First-principles data

Within r²SCAN+rVV10, a freestanding Hf$_{0.5}$Zr$_{0.5}$O$_{2}$ membrane with (101) faces and 5 cation layers, derived from the tetragonal P42/nmc polymorph (hkl for a 3.6 × 3.6 × 5.2 Å cell, Hf/Zr planes alternating, 1 × (O → 2 Cl) per face per 45 Å²) (remark: not checked against measurements) is found to have a surface energy γ (mean of both faces, relative to the crystal and free HCl and H2O at 0 K) of 0.70 J/m², an excess energy over the bulk monoclinic (P21/c) polymorph and free HCl and H$_{2}$O molecules at 0 K of 292.8 meV per cation, a bulk energy difference ΔE, parent phase minus monoclinic (P21/c) phase of 94.9 meV per cation, a ΔE per O → 2 Cl exchange vs. the bare slab (HCl in, H$_{2}$O out, negative if favorable) of -2.262 eV, an absolute vacuum-level difference between the two surfaces of 0.01 eV and a change in ionization potential relative to the bare film (from the bulk VBM, averaged over both surfaces) of 1.09 eV.